Calculated properties

According to RPBE, potassium aluminum tantalum oxide (KAl2TaO6) (space group P4mm, #99) (remark: doubtful: the gap is so narrow that the bands may be inverted) has a hole effective mass (harmonic mean over directions) of 2.199 mₑ.

According to DFT-LDA, Cs2Al2SO3 (space group R-3m, #166) (biaxially strained by +1.5% in the (0001) plane) has a hole effective mass (harmonic mean over directions) of 1.786 mₑ.